Computed values

Task: estimate the r²SCAN+rVV10 result for a Ga atom (in C2H6Ga; bonded to 2 C, and to Si of the surface) of reacted GaMe3 (split into C2H6Ga (on Si) and CH3 (on Si)) on unpassivated Si(111) surface in the 2×2 adatom–rest-atom structure (coverage 0.65 per nm²) (remark: the real surface's full reconstruction is left out; other products may be lower).
Answer: d_Ga-C 1.96 Å, Ga(adsorbate)-Si(surface) bond distance 2.41 Å and height h above the top non-H atom of the adsorbate-free slab 1.3 Å

Q: What does r²SCAN+rVV10 give for a Ga atom (in C2H5Ga; bonded to C, and to 3 Pd of the surface) of reacted GaEt3 (split into C2H5Ga (on Pd) and 2 × C2H5 (on Pd)) on bare Pd(111) slab (coverage 0.95 per nm²) (remark: other products may be lower)?
A: The d_Ga-C is 1.97 Å, the length of the shortest bond from gallium to surface palladium is 2.39 Å, the Ga-Pd bond length to surface (max) is 2.45 Å and the height h above the top non-H atom of the adsorbate-free slab is 1.8 Å.